Calculated properties

compound & space group & theory & calculated direct gap E$_{g}$^dir [eV] & calculated E$_{g}$^SOC [eV] \\
\hline
BiMg2FeO6 & R3 & HSE06 & 2.53 & 2.55 \\